Computed values

compound & space group & theory & result \\
\hline
RuZn15 & P-6m2 & DFT-r2SCAN & stiffness coefficient c11 162 GPa; stiffness coefficient c12 75.1 GPa; stiffness coefficient c13 80.4 GPa; stiffness coefficient c33 177 GPa; stiffness coefficient c44 42.9 GPa \\
SrCu₂SiS₄ & I-42m, no. 121 & DFT-r2SCAN & stiffness coefficient c11 111 GPa; stiffness coefficient c12 72.1 GPa; stiffness coefficient c13 55.5 GPa; stiffness coefficient c33 58.5 GPa; stiffness coefficient c44 30.0 GPa; stiffness coefficient c66 35.6 GPa \\